formula, symmetry, system, method, intragrain lattice thermal conductivity along a for a grain size of 100 nm [W m-1 K-1], "single-grain lattice thermal conductivity κ_l (b axis, 100 nm grain) [W m-1 K-1]", lattice thermal conductivity along the c axis within a single 100 nm grain [W m-1 K-1]
LaY3Sc4O12, Pm, at T = 300 K, r²SCAN, 2.3, 2.2, 2.3
Sr3Mg2Cu2As4, P-3m1, at T = 600 K, r²SCAN, 1.8, 1.8, 1.3
LaTi(PO4)2, C2, at 600 K, r2SCAN+U, 1.5, 1.9, 1.4
Al4(P2S6)3, C2, at T = 600 K, r2SCAN+rVV10, 2.9, 3.0, 0.89